{"formula": "C10H14N3NaO5S", "sg": "No. 2", "xc": "r²SCAN+rVV10", "mean atomic volume [Å³/atom]": 9}
{"formula": "Zr4PdAg", "sg": "No. 123", "xc": "r2SCAN meta-GGA", "nearest-neighbour Zr–Pd distance [Å]": 2.90, "nearest-neighbour Zr–Ag distance [Å]": 3.02}
{"formula": "ScMg2Rh5P2", "sg": "No. 127", "xc": "r2SCAN meta-GGA", "optical absorption per unit volume of a small spherical particle in water between 400 and 700 nm [μm²/μm³]": 17, "optical absorption per unit volume of a small spherical particle in water between 700 and 1350 nm [μm²/μm³]": 5.0}
{"formula": "LaYPt4", "sg": "No. 216", "xc": "r2SCAN meta-GGA", "Fermi-level density of states [per eV per atom]": 0.25}